Calculated properties

According to DFT (PBE), tetragonal O₆RuSr₂Ti (space group I4/m, #87) (-0.5% biaxial strain parallel to (100)) has an average DOS within approximately ±0.2 eV of the Fermi level of 0.579 states/eV per atom, a total energy per atom referenced to zero strain of 0.671 meV atom⁻¹ and an avg. in-plane stress (+ = tension) of -1.630 GPa.
According to DFT (PBEsol), monoclinic N₅NbTi₄ (space group C2/m, #12) (-1% biaxial strain parallel to (010)) has an average DOS within approximately ±0.2 eV of the Fermi level of 0.404 states/eV per atom, a total energy per atom referenced to zero strain of 3.625 meV atom⁻¹ and an avg. in-plane stress (+ = tension) of -6.024 GPa.
According to DFT (r2SCAN), hexagonal AsTa (space group P6₃mc, #186) has an average DOS within approximately ±0.2 eV of the Fermi level of 1.143 states/eV per atom and an average Fermi velocity of 3.807 10⁵ m/s.
According to SCAN, rhombohedral Ag₄GaMn₂Sn (space group R3̄m, #166) has an average DOS within approximately ±0.2 eV of the Fermi level of 0.278 states/eV per atom, a degree of spin polarisation around EF of -18.72 % and a maximum local spin moment of 4.118 μ_B.
At the LDA+SOC level, hexagonal AsB₂In₂N₃ (space group P6̄m2, #187) shows an average DOS within approximately ±0.2 eV of the Fermi level of 0.276 states/eV per atom.
At the DFT (PBE) level, a 2D sheet of ReS₄W shows an average DOS within approximately ±0.2 eV of the Fermi level of 0.242 states/eV per atom.
In experiments on FePt3 (Pm-3m), the ordered moment is 3.3 μB (Cu3Au type, for Fe, atomically ordered, neutron diffraction). According to DFT (LDA), L12 FePt₃ (space group Pm3̄m, #221) (remark: not the ground state) has an average DOS within approximately ±0.2 eV of the Fermi level of 1.304 states/eV per atom, an average Fermi velocity of 3.024 10⁵ m/s, a degree of spin polarisation around EF of -39.71 % and a maximum local spin moment of 2.999 μ_B.
According to DFT (PBEsol), trigonal CGaSnTa (space group P3m1, #156) (external pressure of 1.5 GPa) has an average DOS within approximately ±0.2 eV of the Fermi level of 0.482 states/eV per atom.
At the DFT (PBE) level, hexagonal AsFe₆Sn (space group P6̄m2, #187) shows an average DOS within approximately ±0.2 eV of the Fermi level of 0.604 states/eV per atom, a degree of spin polarisation around EF of -11.26 % and a maximum local spin moment of 2.425 μ_B.
At the DFT (PBE) level, TiIrCoNi (space group Pmmm) shows an average DOS within approximately ±0.2 eV of the Fermi level of 0.867 states/eV per atom, an average Fermi velocity of 2.859 10⁵ m/s, a degree of spin polarisation around EF of -23.67 % and a maximum local spin moment of 0.979 μ_B.
At the DFT (PBEsol) level, Ag2PbPAs (space group P4mm) (remark: doubtful) shows an average DOS within approximately ±0.2 eV of the Fermi level of 0.433 states/eV per atom.
At the rev-vdW-DF2 level, monoclinic ordered Ti₀.₅Zr₀.₅Te₂ (space group P2/m, #10) shows an average DOS within approximately ±0.2 eV of the Fermi level of 0.383 states/eV per atom.
According to RPBE, hexagonal CNa₂SV (space group P6̄m2, #187) has an average DOS within approximately ±0.2 eV of the Fermi level of 0.602 states/eV per atom, a degree of spin polarisation around EF of 34.44 % and a maximum local spin moment of 1.325 μ_B.
According to DFT (PBE), CdCo2O3 (space group P3m1) (remark: not the ground state; doubtful) has an average DOS within approximately ±0.2 eV of the Fermi level of 0.626 states/eV per atom and a degree of spin polarisation around EF of -80.78 %.
At the MS2 level, hexagonal Co₆TaW (space group P6̄m2, #187) (non-spin-polarized) shows an average DOS within approximately ±0.2 eV of the Fermi level of 0.834 states/eV per atom and a ΔE vs. the FM-initialized calculation of 38.10 meV per Co atom.
According to DFT (PBEsol), monoclinic B₂Co₂FeNi (space group Cm, #8) ([010]–[100] shear strain: +1.2%) has an average DOS within approximately ±0.2 eV of the Fermi level of 1.046 states/eV per atom, a degree of spin polarisation around EF of -45.51 %, a maximum local spin moment of 1.807 μ_B, a total energy per atom referenced to zero strain of 0.421 meV atom⁻¹ and a τ of 1.333 GPa.
At the DFT (LDA) level, tetragonal NbO₆Sr₂Ti (space group P4/mmm, #123) shows an average DOS within approximately ±0.2 eV of the Fermi level of 0.211 states/eV per atom.
At the DFT (LDA) level, Fe2P-type Pd₂Si shows an average DOS within approximately ±0.2 eV of the Fermi level of 0.203 states/eV per atom.
According to DFT (PBE), monoclinic ordered Hf₀.₅Zr₀.₅NiSi₂ (space group Pm, #6) has an average DOS within approximately ±0.2 eV of the Fermi level of 0.272 states/eV per atom.
According to DFT (PBE), orthorhombic AgIrW₂ (space group Pmm2, #25) has an average DOS within approximately ±0.2 eV of the Fermi level of 0.674 states/eV per atom and an average Fermi velocity of 3.833 10⁵ m/s.
At the DFT (PBEsol) level, hexagonal ordered CuS₀.₅Se₀.₅ (space group P6̄m2, #187) (external pressure of 4 GPa) shows an average DOS within approximately ±0.2 eV of the Fermi level of 0.638 states/eV per atom and an average Fermi velocity of 4.924 10⁵ m/s.
According to AM05, Hf3ZrN2 (space group Amm2) (at 10 GPa) has an average DOS within approximately ±0.2 eV of the Fermi level of 0.427 states/eV per atom.
At the r²SCAN+rVV10 level, a 2D sheet of Se₂Te₂VW (uniaxial Δa/a0 = +3%, with a the shortest lattice vector) shows an average DOS within approximately ±0.2 eV of the Fermi level of 0.483 states/eV per atom.
According to r²SCAN+rVV10, orthorhombic B₆Cr₂Th (space group Immm, #71) has an average DOS within approximately ±0.2 eV of the Fermi level of 0.320 states/eV per atom.